Task: estimate the harmonic transition-state theory on r2SCAN+rVV10//rev-vdW-DF2 result for the reaction Al(CH3CH(CH2)CH3)(Me-amd)* → Al(Me-amd)* + CH3CH(CH2)CH3* on Al-terminated RuAl(100) (Me-amd: N,N'-dimethylacetamidinate) (remark: the same calculation in rev-vdW-DF2 missed its lab check on barriers; the barrier may be far too high, as the path may not begin at the reactant's lowest pose).
Answer: log10 of the forward rate constant in s⁻¹ (200 °C) 2.1, log10 of the forward rate constant in s⁻¹ (300 °C) 4.2, log10 of the forward rate constant in s⁻¹ (400 °C) 5.7 and log10 of the backward rate constant in s⁻¹ (300 °C, per site at unit coverages) 8.3